Computed values

crystal; symmetry; theory; result
AuSiP; R3m; r2SCAN; electronic permittivity by r2SCAN 12.47
Mn₃(SeO₃)₄; P2₁/c, No. 14; r²SCAN+U; "calculated least direct gap 1.10 eV; calculated band gap with spin-orbit coupling 1.10 eV"
Bi₂InTe₄; R3̄m, No. 166; optB86b-vdW; "density 7.45 g/cm³; energy above competing phases 14 meV/atom; states at Fermi level 0.57 per eV per atom"
SrCdGa₄O₈; Imm2, No. 44; r2SCAN; magnetic moment 0.0 μB/atom